Calculated properties

* Hf₂Nb₂MoC₅ (R-3m): MACE-MPA-0 (machine-learned potential) C44 205.6 GPa, Voigt-Reuss-Hill Poisson ratio ν_VRH 0.256, aggregate compressional wave velocity V_P 7.339 km s⁻¹, transverse wave speed c_T in a polycrystalline solid 4.204 km s⁻¹, Debye temperature (elastic) 612.8 K
* ordered Mg₀.₅Zn₀.₅GeO₃ (R3): SevenNet-0 (machine-learned potential) C44 43.13 GPa, Voigt-Reuss-Hill Poisson ratio ν_VRH 0.323, aggregate compressional wave velocity V_P 6.843 km s⁻¹, transverse wave speed c_T in a polycrystalline solid 3.501 km s⁻¹, Debye temperature (elastic) 538.0 K
* CdMgSn2O6 (R3): MACE-MPA-0 (machine-learned potential) C44 42.42 GPa
* B₂NP (P-6m2): GFN1-xTB (tight binding) (remark: doubtful: it relaxed to a cell whose proportions differ from the given one's by over 8%) C44 4.26 GPa, Voigt-Reuss-Hill Poisson ratio ν_VRH 0.423
* InBNP (P3m1): PBE (remark: doubtful) C44 48.82 GPa, Voigt-Reuss-Hill Poisson ratio ν_VRH 0.252, aggregate compressional wave velocity V_P 6.675 km s⁻¹, transverse wave speed c_T in a polycrystalline solid 3.841 km s⁻¹, Debye temperature (elastic) 524.1 K
* Al₂NP (P3m1): PET-OMat-S (machine-learned potential) C44 53.13 GPa
* Co₇Pd₃ (P3m1): MEAM (force field) C44 101.9 GPa
* B₃AlP₄ (P-4m2): PET-OMAD-S+D3(BJ) (machine-learned potential) C44 84.02 GPa, Voigt-Reuss-Hill Poisson ratio ν_VRH 0.241, empirically predicted hardness H_V 13.04 GPa, aggregate compressional wave velocity V_P 9.348 km s⁻¹, transverse wave speed c_T in a polycrystalline solid 5.458 km s⁻¹, Debye temperature (elastic) 764.0 K
* TiMoN₂ (P-3m1): PET-MAD-S 1.6 (machine-learned potential) C44 233.2 GPa, Voigt-Reuss-Hill Poisson ratio ν_VRH 0.235, aggregate compressional wave velocity V_P 8.518 km s⁻¹, transverse wave speed c_T in a polycrystalline solid 5.011 km s⁻¹, Debye temperature (elastic) 770.2 K
* VTaC₂ (P-6m2): SevenNet-l3i5 (machine-learned potential) C44 76.55 GPa, Voigt-Reuss-Hill Poisson ratio ν_VRH 0.375
* ordered MgGe₀.₅Si₀.₅O₃ (R3): MACE-MPA-0 (machine-learned potential) C44 85.17 GPa, Voigt-Reuss-Hill Poisson ratio ν_VRH 0.250, aggregate compressional wave velocity V_P 8.613 km s⁻¹, transverse wave speed c_T in a polycrystalline solid 4.975 km s⁻¹, Debye temperature (elastic) 775.0 K
* MoHfCN (I-4m2): SevenNet-0 (machine-learned potential) C44 52.47 GPa, Voigt-Reuss-Hill Poisson ratio ν_VRH 0.345, aggregate compressional wave velocity V_P 5.865 km s⁻¹, transverse wave speed c_T in a polycrystalline solid 2.855 km s⁻¹, Debye temperature (elastic) 425.4 K
* PbSnSTe (P4/mmm): optB88-vdW C44 15.72 GPa, Voigt-Reuss-Hill Poisson ratio ν_VRH 0.247, aggregate compressional wave velocity V_P 3.482 km s⁻¹, transverse wave speed c_T in a polycrystalline solid 2.018 km s⁻¹, Debye temperature (elastic) 211.1 K
* NaAlTe2 (P3m1): SevenNet-0 (machine-learned potential) C44 2.07 GPa, Voigt-Reuss-Hill Poisson ratio ν_VRH 0.386, aggregate compressional wave velocity V_P 2.574 km s⁻¹, transverse wave speed c_T in a polycrystalline solid 1.111 km s⁻¹, Debye temperature (elastic) 113.7 K
* CsCl-type LiPd (Pm-3m): LDA C44 52.80 GPa, Voigt-Reuss-Hill Poisson ratio ν_VRH 0.333, aggregate compressional wave velocity V_P 4.420 km s⁻¹, transverse wave speed c_T in a polycrystalline solid 2.214 km s⁻¹, Debye temperature (elastic) 322.3 K
* Pd₂CuBi (P-6m2): PET-MAD-S 1.6 (machine-learned potential) C44 34.68 GPa, Voigt-Reuss-Hill Poisson ratio ν_VRH 0.435